Simulation summary

At the TASK level, MgZrRhAl (F-43m, No. 216) shows an electron effective mass m* of 0.90 m0. According to GGA-PBEsol, SrTiBr6 (R-3m, No. 166) has an electron effective mass m* of 2.46 m0. According to GGA-PBEsol, CsLi2Cl2I (P21/m) has an electron effective mass m* of 0.39 m0. According to GGA-PBEsol, CuAgSiSe3 (P2_1, No. 4) has an electron effective mass m* of 0.08 m0. According to HSE06 hybrid DFT, LiMnCl6 (C2/m, No. 12) has an electron effective mass m* of 2.06 m0. At the SG4 level, Rb2Ca2H4ClF (I4/mmm, No. 139) shows an electron effective mass m* of 0.51 m0. According to GGA-PBEsol, MgPb4Se5 (R3m, No. 160) has an electron effective mass m* of 0.76 m0. At the DFT-LDA level, MgGa2GeN4 (I-42m, No. 121) shows an electron effective mass m* of 0.21 m0. According to r2SCAN+D3(BJ), As3PS6 (Pm, No. 6) has an electron effective mass m* of 0.30 m0. According to DFT-LDA, MgZnGeSe4 (I-4, No. 82) (remark: doubtful) has an electron effective mass m* of 0.22 m0. At the r2SCAN meta-GGA level, Li2SnO3 (lithium metastannate) (Cmmm, No. 65) shows an electron effective mass m* of 0.35 m0. According to HISS, BaSrAu2Si4P6 (Pm) has an electron effective mass m* of 0.59 m0. At the MGGAC level, BaMg2P2O8 (R-3, No. 148) shows an electron effective mass m* of 0.45 m0. According to GGA-PBEsol, CsCuCdSe2 (Cmme) has an electron effective mass m* of 0.25 m0. According to r2SCAN+D3(BJ)-ATM, KLiGeF6 (P312, No. 149) has an electron effective mass m* of 0.71 m0. According to r2SCAN+D3(BJ), Mg2Cd3ZnO6 (C2, No. 5) has an electron effective mass m* of 0.31 m0. According to MVS, Na2Al2SeS3 (P1, No. 1) has an electron effective mass m* of 0.32 m0. According to HSE06 hybrid DFT, Ca2CdZnSe4 (R3m) has an electron effective mass m* of 0.18 m0. According to PBEsol+D3(BJ), PbHgSTe (Pmm2, No. 25) has an electron effective mass m* of 0.41 m0. At the GGA-PBEsol level, HgIn4P4S (R3m) shows an electron effective mass m* of 0.04 m0. At the GGA-PBEsol level, ordered Ga0.2Al0.8N (I4/m, No. 87) shows an electron effective mass m* of 0.44 m0. At the DFT-LDA level, BaMgS2 (Cmcm, No. 63) shows an electron effective mass m* of 0.44 m0. According to HSEsol+SOC, Sn2GeSi5 (Cmm2) has an electron effective mass m* of 0.49 m0. According to LDA+SOC, Mg3BiClI2 (Pm) has an electron effective mass m* of 0.16 m0. At the GGA-PBEsol level, ordered Ba0.25Ca0.75Se (P6_3/mmc, No. 194) shows an electron effective mass m* of 0.48 m0. According to r2SCAN+rVV10, KGeP (R3m, No. 160) has an electron effective mass m* of 0.32 m0. At the HSE06 hybrid DFT level, SrBeAsH (P3m1) shows an electron effective mass m* of 0.53 m0. At the r2SCAN meta-GGA level, CsKNb2O6 (R3m, No. 160) shows an electron effective mass m* of 1.48 m0. At the TASK level, Cd2HgSSe2 (Cmc21) shows an electron effective mass m* of 0.13 m0. According to N12, SrMg2H6 (P4/mmm) has an electron effective mass m* of 0.48 m0. At the mTASK level, RbAlSe2 (I4/mcm) shows an electron effective mass m* of 0.45 m0. According to r2SCAN+rVV10, B4N2PAs (Pmm2) (remark: doubtful: the gap is so narrow that the bands may be inverted) has an electron effective mass m* of 0.27 m0.